First-principles data

* Cu3NbSe4(110)/Cu3TaSe4(110) interface, coincidence cell 2: r2SCAN+rVV10 work per unit area to separate the interface into two free surfaces 1.54 J/m^2, minimum interfacial distance 2.43 Å
* Ta2Te bilayer: r2SCAN+rVV10 (remark: this method failed a lab check: work of separation) energy per unit area required to separate the layers 0.526 J/m^2
* ZnSe(110)/LaRhO3(001) interface: r2SCAN+rVV10 work per unit area to separate the interface into two free surfaces 1.59 J/m^2, minimum interfacial distance 2.00 Å, interface dipole Δ 0.405 eV
* Ru(0001)/TiO2(101) [P42/mnm] interface: r2SCAN+rVV10 (remark: this method failed a lab check: work of separation) work per unit area to separate the interface into two free surfaces 1.89 J/m^2
* Fm-3m K2SiF6(111) on R-3m Sr3V2O8(0001): r2SCAN+rVV10 work per unit area to separate the interface into two free surfaces 0.855 J/m^2, minimum interfacial distance 2.66 Å, interface dipole Δ 0.393 eV
* F-43m ZnTe(100) on I4/mcm SrS2(001): r2SCAN+rVV10 work per unit area to separate the interface into two free surfaces 1.59 J/m^2, minimum interfacial distance 2.31 Å, interface dipole Δ -0.333 eV
* Fm-3m NaI(110) on Pmn21 Ag3PS4(100): r2SCAN+rVV10 work per unit area to separate the interface into two free surfaces 0.465 J/m^2, minimum interfacial distance 2.73 Å, interface dipole Δ -0.742 eV
* Pt(100)/cubic ZnS(100) interface, coincidence cell 2: r2SCAN+rVV10 (remark: this method failed a lab check: work of separation) work per unit area to separate the interface into two free surfaces 2.58 J/m^2
* P63mc GaN(10-10) on P4/ncc Sr3SiO5(110): r2SCAN+rVV10 work per unit area to separate the interface into two free surfaces 1.19 J/m^2, minimum interfacial distance 1.86 Å, interface dipole Δ 1.91 eV
* SrS(100)/KN3(001) interface: r2SCAN+rVV10 work per unit area to separate the interface into two free surfaces 0.496 J/m^2, minimum interfacial distance 2.74 Å, interface dipole Δ 0.231 eV
* MgSiN2(010)/B(01-12) interface: r2SCAN+rVV10 work per unit area to separate the interface into two free surfaces 4.45 J/m^2, minimum interfacial distance 1.52 Å, interface dipole Δ -1.56 eV
* Cu(111)/Li2O(111) interface: r2SCAN+rVV10 (remark: this method failed a lab check: work of separation) work per unit area to separate the interface into two free surfaces 0.597 J/m^2